Crystal	Case	Method	Remark	log10 of the ratio of the uptake rate on W(110) to that on SiO2 at 150 °C	log10 of the ratio of the uptake rate on W(110) to that on SiO2 at 250 °C	log10 of the ratio of the uptake rate on W(110) to that on SiO2 at 350 °C
bare W(110) versus amorphous SiO2 with 4.1 OH per nm²	initial uptake of (tert-butylimido)tris(dimethylamido)tantalum after the inhibitor aniline (100 Pa; a full layer wherever it stays), precursor at 10 Pa	transition-state theory on optB88-vdW//r²SCAN+rVV10 (no better than guessing on published processes)	r2SCAN+rVV10 missed its lab check on sticking probabilities; first steps on ideal surfaces, not a film's selectivity; one patch of a glass that a learned potential made; the slab has a lower form; this approach missed its lab check on selectivity; uptake on W(110) is rough	-2.0	-3.7	-4.8